{"compound": "Nb4Te7S", "space_group": "P3m1", "method": "LDA", "remark": "doubtful: it includes the strain energy of another functional's geometry", "formation energy referenced to the P-3m1 phases of NbTe2 and NbS2 [meV atom⁻¹]": -2.056}